First-principles data

DFT (LDA) gives hexagonal Sc₆ZnBi₂ (space group P6̄2m) a near-Fermi-level density of states (DOS, window half-width ≈ 0.2 eV) of 1.616 states/eV per atom.